First-principles data

DFT-PBEsol predicts that chromium nitride (CrN) (space group I4/mmm, tetragonal) ((001) plane strained biaxially by -4.5%) has a magnetization M of 0.00 μB per atom.
DFT-PBEsol predicts that Sr<sub>2</sub>RuNbO<sub>6</sub> (space group P4/mmm, tetragonal) ([001] axis strained uniaxially by -1%) has a magnetization M of 0.06 μB per atom.
DFT-PBE gives Ca<sub>2</sub>LaFeO<sub>6</sub> (space group R-3, rhombohedral) (using the Sr<sub>2</sub>LaFeO<sub>6</sub> cell parameters) a magnetization M of 0.30 μB per atom.
PBEsol+U predicts that Rb<sub>2</sub>MnTe<sub>2</sub> (space group Ibam, orthorhombic) has a magnetization M of 1.00 μB per atom.
DFT (r2SCAN) predicts that VNbO<sub>4</sub> (space group I-4m2, tetragonal) ([001] axis strained uniaxially by -2.25%) has a magnetization M of 0.33 μB per atom.
DFT (LDA) gives FeCo<sub>9</sub> (space group Amm2, orthorhombic) a magnetization M of 1.64 μB per atom.
DFT (r2SCAN) predicts that a sheet of CuCl2 (+0.5% biaxial strain in its plane) has a magnetization M of 0.00 μB per atom.
DFT-PBE gives FeCo2Ni (space group P4/mmm) (on the lattice of FePt2Ni) a magnetization M of 1.80 μB per atom.